r²SCAN+DMFT at 600 K with a fixed double counting run on orthorhombic Fe14GaGe in No. 65 finished: relative change in ρ at one-tenth of the assumed scattering rate = 7 %, paramagnetic-state power factor at 600 K from dynamical mean-field theory = 0.0 μW/(cm K²), electronic contribution to the thermal conductivity of the paramagnetic phase at 600 K (DMFT) = 13.5 W m-1 K-1
r²SCAN+DMFT at 600 K with no U on the anions run on CrO(PO4) in P4/n finished: threshold energy hν for an absorption coefficient of 5 per μm (insulator, DMFT) = 2.7 eV, DMFT solar absorptance of an insulating film 200 nm thick = 38 %, optical absorption coefficient α at λ = 633 nm (DMFT) = 3.1 per μm, DMFT-calculated reflectivity R at λ = 633 nm = 15 %
r²SCAN+rVV10 run on In3GaP4 in P-43m finished: ΔH_f = -0.37 eV per atom
derived from AMSET without the carriers' screening of phonons (r²SCAN's bands fitted to HSE06's, with spin-orbit coupling), and from the phonons' Boltzmann equation (r²SCAN+rVV10) run on MgZnSe2 in P-4m2 finished: n-type zT_max at 900 K with κ_lat extrapolated from 300 K = 0.093
r²SCAN run on orthorhombic Ti2NbC3 in No. 71 finished: elastic shear modulus = 208 GPa, elastic modulus = 501 GPa
r²SCAN+U run on orthorhombic Nd3FeO6 in No. 36 finished: density = 6.46 g/cm³, formation energy with respect to competing phases = 9 meV/atom
r²SCAN+rVV10, for the best-conducting or the mean polarisation run on orthorhombic Mg6GaGe2 in No. 71, wavelength: 1240, thickness: 10 finished: lowest plasmon energy ħω_p (highest-conductivity or averaged polarization) = 1.33 eV
r²SCAN+rVV10 run on LiBiSnTe3 in P3m1 finished: density = 6.54 g/cm³, formation energy with respect to competing phases = 15 meV/atom, E_coh = 3.01 eV per atom
GGA-PBEsol run on hexagonal Nb4AlC2 in No. 194 finished: elastic shear modulus = 111 GPa, elastic modulus = 282 GPa
r²SCAN run on tetragonal BaMgSi in No. 129 finished: calculated electronic band gap = 0.00 eV
r²SCAN run on tetragonal TbMn4Al8 in No. 139 finished: mean atomic volume = 15.5 Å³ per atom
r²SCAN run on tetragonal Fe4CoAl5 in No. 123 finished: density = 5.63 g/cm³, formation energy with respect to competing phases = 15 meV/atom, E_coh = 4.42 eV per atom, electronic DOS g(E_F) = 0.22 per eV per atom
r²SCAN with independent particles and HSE06's gap, at long wavelengths run on triclinic Cd3Ru2O9 in No. 2 finished: independent-particle birefringence Δn in the long-wavelength limit = 0.423, independent-particle refractive index in the long-wavelength limit = 2.72
r²SCAN+rVV10 run on monoclinic Hg2SiF5 in No. 11 finished: Drude plasma frequency for E ∥ b = 5.94 eV, ħω_p,c = 0.22 eV, max. eigenvalue of the ω_p tensor = 5.94 eV
r²SCAN run on monoclinic Mg2NbN3 in No. 15, (20-1) facet finished: surface energy γ = 1.00 J m-2
r²SCAN run on monoclinic Cu2In2TeS3 in No. 5 finished: net magnetic moment μ = 0.00 μB per atom
r²SCAN+rVV10 run on alpha-Hf2O(PO4)2 finished: mean atomic volume = 12.8 Å³ per atom
r²SCAN run on orthorhombic RbCu2TaTe4 in No. 40 finished: elastic shear modulus = 9 GPa, elastic modulus = 24 GPa
r²SCAN run on CaCu3Zn2 in P6/mmm finished: elastic shear modulus = 42 GPa, elastic modulus = 109 GPa
r²SCAN, from the Fermi surface run on orthorhombic LuNiSi2 in No. 63 finished: mean plasma frequency = 4.87 eV
HSE run on orthorhombic Mg(N3)2 in No. 70 finished: mean atomic volume = 20.2 Å³ per atom
r²SCAN run on ScIrO4 in P21/c finished: ΔH_f = -2.06 eV per atom
HSE run on cubic Y2O3 in Ia-3 finished: lattice thermal conductivity (LTC) along the highest-LTC direction, HSE06-BTE, 300 K = 12.93 W m-1 K-1
PBEsol, for the best-conducting or the mean polarisation run on hexagonal Y10In3Bi3 in No. 189, wavelength: 633, thickness: 10 (remark: above a zero of ε1 at 0.42 eV that is too damped to count) finished: lowest plasmon energy ħω_p (highest-conductivity or averaged polarization) = 12.66 eV